| compound | symmetry | method | spectral width of the indefinite-permittivity range [eV] | mean imaginary dielectric constant ε₂ due to interband transitions at wavelengths of 800 to 2500 nm |
|---|---|---|---|---|
| orthorhombic VMo | Imma, No. 74 | DFT-r2SCAN | 0.00 | 54 |
| orthorhombic Ta5Si | Cmmm, No. 65 | DFT-r2SCAN | 0.00 | 50 |
| ZrPd14Ag | P4/mmm | DFT-r2SCAN | 0.00 | 53 |
| YZn2 | Imma | DFT-r2SCAN | 0.00 | 38 |
| Ag5In2 | Cccm | DFT-r2SCAN | 0.00 | 37 |
| tetragonal Mg4RhPd | P4/mmm, No. 123 | DFT-r2SCAN | 0.00 | 26 |
| trigonal ZrNb3V8 | P3m1, No. 156 | DFT-r2SCAN | 0.00 | 55 |
| monoclinic Ca3Ga4Al7 | C2/m, No. 12 | DFT-r2SCAN | 0.00 | 55 |
| VW4Mo3 | Immm | DFT-r2SCAN | 0.00 | 28 |
| orthorhombic Ba2IrPdIn4 | Amm2, No. 38 | DFT-r2SCAN | 0.00 | 34 |
| Mg14ZnSi | Amm2 | DFT-r2SCAN | 0.00 | 87 |
| MgZn2-type DyRe2 | - | DFT-r2SCAN | 0.00 | 57 |
| La2Rh4CuSn3 | P-4m2 | DFT-r2SCAN | 0.00 | 36 |
| hexagonal DyRh3B2 | P6/mmm, No. 191 | DFT-r2SCAN | 0.00 | 32 |
| orthorhombic MgZn2Ga3 | Cmmm, No. 65 | DFT-r2SCAN | 0.00 | 64 |
| PtTe5 | Cmmm | r2SCAN+rVV10 | 0.77 | 25 |